Simulation summary

Ge2 Si5 Sn1 [P3m1], -1.6% biaxial strain in the (0001) plane | GFN1-xTB (tight binding) | atomic volume: 23.0 Å3/atom
GaP (gallium monophosphide), on the lattice of AlP | GW (G₀W₀@PBE) | theoretical band gap Eg: 2.10 eV; vs lab value: unstrained GaP (zinc blende, F-43m): band gap = 2.26 eV (indirect)
Zr2N2S [P63/mmc], +0.75% shear strain between [1-100] and [11-20] | DFT-r2SCAN | low-frequency dielectric constant: 21.7
1T-hafnium(IV) selenide | optB88-vdW | C33: 37.76 GPa | C44: 9.77 GPa
rhombohedral LaAlO3 [R-3c], +0.75% uniaxial strain along [11-20] | PBE0 | theoretical minimum direct band gap: 6.043 eV; vs lab value: unstrained LaAlO3 (perovskite, R-3c): band gap = 5.6 eV
Pt1 S2 Si1 Zn3 [R-3m] | PET-OMat-S (machine-learned potential) | K0: 53 GPa
Ba3GeSe4 [Pm-3m] | revPBE | atomic volume: 35.5 Å3/atom
InTe (indium(II) telluride), atomically thin sheet | DFT-PBE | EA: 4.05 eV